DFT results

Formula & Symmetry & Theory & Formation enthalpy [eV per atom] \\
\hline
Sr2IrAu3Sn4 & P-4m2, No. 115 & r²SCAN & -0.5 \\
Na5AuAs2 & R-3m, No. 166 & r²SCAN & -0.6 \\
HfNi4 & P4/mmm, No. 123 & r²SCAN & -0.4 \\
RbAgSrCl4 & P21/m & r2SCAN+rVV10 & -2.0 \\